Calculated properties

When Ag$_{2}$GeTe$_{2}$S(110) surface (Cmc2$_{1}$) is calculated with DFT-r2SCAN, the surface energy is 0.20 J/m².
We ran r2SCAN+rVV10 on Hg$_{2}$CdSeS$_{2}$(010) surface (Cmc2$_{1}$) (remark: perhaps lowered by a distortion) and found that its surface energy is 0.35 J/m².